DFT results

TASK gives C₁₀H₈I₂N₂Pt [C2/c, No. 15] (remark: doubtful) a hole conductivity effective mass (directional harmonic mean) of 3.625 mₑ. mTASK gives thortveitite-type Mg2As2O7 [C2/m] a hole conductivity effective mass (directional harmonic mean) of 1.538 mₑ and a median ħω of optical transitions of 13.20 eV. DFT (r2SCAN) predicts that AlN [F-43m] (at 9 GPa) (remark: doubtful) has a hole conductivity effective mass (directional harmonic mean) of 0.707 mₑ. DFT (PBEsol) gives GaKPbS₄ [I4̄, No. 82] (at the lattice parameters of KGaSnS₄) (remark: doubtful) a hole conductivity effective mass (directional harmonic mean) of 1.647 mₑ.